Calculated properties

[rev-vdW-DF2//r²SCAN+rVV10] CHF3 adsorbed on bare AlN(10-10), coverage 1.08 per nm², intact (remark: not checked against measurements): adsorption energy (negative if bound) = -0.61 eV
[RPBE//rev-vdW-DF2] reaction Rh(CH2CHCHCH2)(Cp)* → Rh(CH2CHCHCH2)* + (Cp)* on Rh(211) precovered with 7.9 O per nm², 1.78 nm² cell (remark: the layer rearranges into a higher form than its reference, and a lower one may exist; the saddle is mainly another motion than the bond's breaking; the reactant is unbound in this method, so this means little): E_a from the adsorbed reactant = 0.38 eV